bixbyite In$_{2}$O$_{3}$ [Ia-3], substitutional Zn on the In site, charge 0, spin 1/2, on the In site with 6 O at a mean 2.19 Å, about C2 symmetry, nucleus: In with 6 O at 2.12 to 2.24 Å, 2.24 Å from the atom with the most spin, mean of 2 alike
functional: DD-PBE0 on HSE06 geometries
remark: a lower, rearranged state exists
quadrupolar coupling constant C$_{Q}$ of ¹¹⁵In: 149 MHz
spin-up minus spin-down electron count in the atom's Voronoi cell: -0.004 electrons

InGaZnO$_{4}$ [P2/m], vacancy–W complex (V$_{\mathrm{In}}$–W$_{\mathrm{In}}$), Ga and Zn ordered in rows, charge +2, spin 1, on the In site with 6 O at a mean 2.19 Å and the In site with 6 O at a mean 2.19 Å, about C2 symmetry, nucleus: In with 6 O at 2.13 to 2.21 Å, 2.19 Å from the atom with the most spin
functional: DD-PBE0 on HSE06 geometries
quadrupolar coupling constant C$_{Q}$ of ¹¹⁵In: 152 MHz
spin-up minus spin-down electron count in the atom's Voronoi cell: -0.009 electrons